Calculated properties

Task: estimate the PET-MAD-S 1.6 (machine-learned potential) result for Mo<sub>5</sub>Al (space group Cmmm).
Answer: lowest optical phonon at the zone centre (negative if imaginary) 125.8 cm⁻¹

Q: What does MACE-MPA-0 (machine-learned potential) give for TiRh<sub>4</sub> (space group I4/mmm) (on the lattice of CrRh4)?
A: The lowest optical phonon at the zone centre (negative if imaginary) is 88.73 cm⁻¹.

Task: estimate the DFT-PBEsol result for Hf<sub>4</sub>AlP (space group I422).
Answer: lowest optical phonon at the zone centre (negative if imaginary) 96.64 cm⁻¹, resistivity from phonons at 300 K (in the basal plane) 39.16 μΩ cm, resistivity from phonons at 300 K (along c) 23.97 μΩ cm, electron-phonon coupling constant λ 0.238 and electrons' mean free path at 300 K 8.273 nm

Q: What does PET-OMAD-S (machine-learned potential) give for Sc<sub>3</sub>Ir<sub>2</sub>Cu (space group P4/mmm)?
A: The lowest optical phonon at the zone centre (negative if imaginary) is 79.54 cm⁻¹.

Task: estimate the r2SCAN+D3(BJ) result for In<sub>2</sub>TeS<sub>4</sub> (space group C2/m) (-2.25% biaxial strain in the (001) plane).
Answer: lowest optical phonon at the zone centre (negative if imaginary) -30.86 cm⁻¹

Task: estimate the WC result for MgLaPd<sub>2</sub> (space group P4/mmm).
Answer: lowest optical phonon at the zone centre (negative if imaginary) 81.51 cm⁻¹

Q: What does MACE-MPA-0 (machine-learned potential) give for V<sub>4</sub>Cr (space group R-3m) (+1.5% shear strain between [11-20] and [0001])?
A: The lowest optical phonon at the zone centre (negative if imaginary) is 212.8 cm⁻¹.

Task: estimate the r2SCAN+D3(BJ) result for BiAsSe2Te (space group P21/m) (at 3 GPa).
Answer: lowest optical phonon at the zone centre (negative if imaginary) -29.90 cm⁻¹

Q: What does DFT-PBEsol give for CuSi2P3 (space group Imm2) (at 9 GPa)?
A: The lowest optical phonon at the zone centre (negative if imaginary) is 60.32 cm⁻¹, the mean lattice thermal conductivity at 300 K is 21.86 W/(m K) and the mean lattice thermal conductivity at 300 K with a single isotope of each element is 22.22 W/(m K).

Task: estimate the EAM (force field) result for Ta<sub>3</sub>Pd<sub>2</sub> (space group I4/mmm) (-1% biaxial strain in the (001) plane).
Answer: lowest optical phonon at the zone centre (negative if imaginary) 88.43 cm⁻¹

Q: What does HISS give for TaIr (space group I41/amd)?
A: The lowest optical phonon at the zone centre (negative if imaginary) is 117.3 cm⁻¹.

Task: estimate the PET-MAD-S 1.6+D3(BJ) (machine-learned potential) result for LiTaN<sub>2</sub> (space group I-42d).
Answer: lowest optical phonon at the zone centre (negative if imaginary) 162.8 cm⁻¹, mean lattice thermal conductivity at 300 K 14.41 W/(m K), lattice thermal conductivity across the c axis at 300 K 11.62 W/(m K), lattice thermal conductivity along the c axis at 300 K 19.99 W/(m K) and mean lattice thermal conductivity at 300 K with a single isotope of each element 14.45 W/(m K)